DFT results

* bare tungsten(110), tris(cyclopentadienyl)lanthanum adsorbed on a full inhibitor layer of aniline (bound by aniline → C6H6N* + ½ H2; 2.7 per nm²), 1.48 nm² supercell: transition-state theory on optB88-vdW//r2SCAN+rVV10 (remark: not checked against measurements; with estimated vibrations) Arrhenius desorption activation energy of the intact molecule at 250 °C 1.50 eV, common logarithm of k_des in s⁻¹ for the molecularly adsorbed species leaving intact at 150 °C 1.8, common logarithm of k_des in s⁻¹ for the molecularly adsorbed species leaving intact at 250 °C 5.2, common logarithm of k_des in s⁻¹ for the molecularly adsorbed species leaving intact at 350 °C 7.5
* amorphous HfO2 surface bearing 6.7 OH groups per nm², trichloro(cyclopentadienyl)hafnium adsorbed on a full inhibitor layer of butanethiol (bound by BuSH + OH* → C4H9S* + H2O; 3.3 per nm²), 1.19 nm² supercell: transition-state theory on HSE06-D3(BJ)//r2SCAN+rVV10 (remark: not checked against measurements; one patch of a glass that a learned potential made; with estimated vibrations) Arrhenius desorption activation energy of the intact molecule at 250 °C 1.52 eV, common logarithm of k_des in s⁻¹ for the molecularly adsorbed species leaving intact at 150 °C 0.8, common logarithm of k_des in s⁻¹ for the molecularly adsorbed species leaving intact at 250 °C 4.3, common logarithm of k_des in s⁻¹ for the molecularly adsorbed species leaving intact at 350 °C 6.6
* amorphous SiO2 surface bearing 4.1 OH groups per nm², MoO2Cl2 adsorbed on a full inhibitor layer of (dimethylamino)dimethyl(octyl)silane (bound by SiMe2(nOct)(NMe2) + H* → SiC10H23* + C2H7N; 2.8 per nm²), 1.45 nm² supercell: transition-state theory on ωB97M-V//r2SCAN+rVV10 (remark: not checked against measurements; one patch of a glass that a learned potential made; the slab has a lower form; with estimated vibrations) Arrhenius desorption activation energy of the intact molecule at 400 °C 0.58 eV, common logarithm of k_des in s⁻¹ for the molecularly adsorbed species leaving intact at 250 °C 10.8, common logarithm of k_des in s⁻¹ for the molecularly adsorbed species leaving intact at 400 °C 12.1, common logarithm of k_des in s⁻¹ for the molecularly adsorbed species leaving intact at 550 °C 12.8
* clean (100)-oriented TiN surface, Mo(CO)6 adsorbed on a full inhibitor layer of N,N-dimethylaniline (bound by PhNMe2 → C8H10N* + ½ H2; 2.2 per nm²), 1.78 nm² supercell: transition-state theory on r2SCAN+rVV10 (remark: not checked against measurements; with estimated vibrations) Arrhenius desorption activation energy of the intact molecule at 250 °C 0.40 eV, log₁₀ of the Arrhenius prefactor for desorption of the intact molecule, in s⁻¹, at 250 °C 16.4, common logarithm of k_des in s⁻¹ for the molecularly adsorbed species leaving intact at 150 °C 11.7, common logarithm of k_des in s⁻¹ for the molecularly adsorbed species leaving intact at 250 °C 12.6